DFT results

Formula  System  Functional  Remark  on-site force constant along the stiffest axis (all other atoms fixed) [eV/Å²]  on-site IFC (intermediate axis, other atoms fixed) [eV/Å²]  on-site IFC (softest axis, other atoms fixed) [eV/Å²]
monoclinic zirconia  Ti on the Zr site next to C on the O site (Ti_Zr–C_O), charge +4, at a 3-fold site of O, C1 symmetry, atom: the defect's C, with 2 O and 1 Ti as neighbours  r2SCAN  the structure may be metastable in r2SCAN  61.9  51.9  10.2